compound  symmetry  system  functional  remark  result
CaY3Ag4 intermetallic  P4/mmm, tetragonal  -  r2SCAN meta-GGA  -  unit cell dimension a 5.144 Å; c lattice constant 7.256 Å
AuAg2In  P-3m1  -  PET-OMat-S (machine-learned potential)  -  V/N 19.6 Å3/atom
NbRh  P4/mmm  Sb substituting for Rh, 1 in 16  DFT (PBEsol)  -  unit cell dimension a 2.819 Å; c lattice constant 3.906 Å; ⟨d_NN⟩ (dopant site, 12-fold coordination) 2.878 Å; change in average atomic volume 1.237 %
WMo3Se5Te3  Pm  neutral W-on-Te antisite (site 3 of 3), 24-atom cell, from the pure elements  PET-OMat-S (machine-learned potential)  doubtful: it includes the strain energy of another functional's geometry  defect formation energy 4.36 eV
NbO2  P21/c  (001) surface, 7.6 Å film  vdW-DF-cx  -  N(E) within ~0.2 eV of E_F 0.406 states/eV per atom
scandium nickel germanide ScNi2Ge3  Fmmm, orthorhombic  Ni-site Co (CoNi) (5-fold site), site fraction 1/8  DFT (PBEsol)  doubtful: it relaxed to a cell whose proportions differ from the given one's by over 8%  ΔE_sub 0.21 eV
CsCaI3  Cmcm  Se substituting for I (5-fold site), 1 in 18  BEEF-vdW  -  cell spin magnetic moment 1.002 Bohr magnetons; maximum spin magnetic moment on a single atom 0.489 Bohr magnetons
Ga3Al3P4As2  Pm  neutral Al interstitial, 24-atom cell, from the pure elements  MACE-MPA-0+D3(BJ) (machine-learned potential)  -  defect formation energy 2.20 eV
cadmium mercury telluride CdHg5Te6  P1, triclinic  Hg-site Cu (CuHg) (site 3 of 5), site fraction 1/10  DFT (PBEsol)  -  ΔE_sub 0.51 eV
Sc5Si6  P2/m  Hf substituting for Sc (site 2 of 3), 1 in 20  PET-MAD-S 1.6 (machine-learned potential)  -  ΔE_sub 0.10 eV
CsB2TaO6  Pmn2_1, orthorhombic  O-site P (PO) (site 1 of 4), site fraction 1/24  r2SCAN+D3(BJ)-ATM  -  cell spin magnetic moment 1 Bohr magnetons; maximum spin magnetic moment on a single atom 0.508 Bohr magnetons
monoclinic AlNbO4  C2/m  Mn substituting for Al, 1 in 6  DFT-LDA  -  cell spin magnetic moment 4 Bohr magnetons; maximum spin magnetic moment on a single atom 3.443 Bohr magnetons
LaMnSbO6  P312, trigonal  (11-20) slab, film thickness 5.1 Å  vdW-DF-cx  -  CBM depth below vacuum 4.80 eV
Ca4PdAg intermetallic  P4/mcc, tetragonal  (110) slab, film thickness 10.4 Å  r2SCAN meta-GGA  -  WF 2.81 eV
actinium zinc manganese oxide Ac2ZnMnO6  C2/m, monoclinic  neutral F interstitial (F(i)), periodic cell with 30 atoms  HSE06 hybrid DFT  -  calculated energy of the lowest unoccupied state relative to the highest occupied state 1.962 eV; cell spin magnetic moment 8 Bohr magnetons; maximum spin magnetic moment on a single atom 2.727 Bohr magnetons
Mn7Fe intermetallic  Fm-3m, cubic  -  PBEsol+DMFT  -  largest long-lived d-shell local moment in the paramagnetic state 0.604 Bohr magnetons; largest instantaneous d-electron local moment 2.104 Bohr magnetons
ZrNbSe2Te2  P2/m, monoclinic  Te-site Bi (BiTe), site fraction 1/8  HSE06+D3(BJ)  doubtful: the cells may differ in a second way, such as a distortion that only some of them made, so their differences needn't come from the stated change  N(E) within ~0.4 eV of E_F 0.373 states/eV per atom
iridium cobalt telluride IrCo3Te8  C2/m, monoclinic  nanosheet, number of layers: 2  r2SCAN+rVV10  -  cleavage energy 0.68 J/m²
yttrium aluminum germanide YAlGe  I4/mmm, tetragonal  Al-site Ga (GaAl), site fraction 1/10  HSE06 hybrid DFT  -  N(E) within ~0.4 eV of E_F 0.361 states/eV per atom
Cd7HgS6Se2  P3m1, trigonal  Se-site Br (BrSe) (next to 4 Cd), site fraction 1/6  HSE06 hybrid DFT  -  calculated energy of the lowest unoccupied state relative to the highest occupied state 0.000 eV
A15 Cr3Pt  -  Pt-site Sn (SnPt), site fraction 1/8  HSE06 hybrid DFT  doubtful: the cells may differ in a second way, such as a distortion that only some of them made, so their differences needn't come from the stated change  ΔE_sub 0.16 eV
Cu2AgAuGa4O8  C2/m, monoclinic  -  MACE-MPA-0 (machine-learned potential)  -  formation energy -1.38 eV atom⁻¹
Pd8NiPt3 intermetallic  P1, triclinic  -  DFT (PBEsol)  -  V/N 14.4 Å3/atom
strontium silver gallium germanide Sr2AgGa4Ge3  C222, orthorhombic  Ga-site Si (SiGa) (site 2 of 3), site fraction 1/12  r2SCAN meta-GGA  -  ΔE_sub 0.79 eV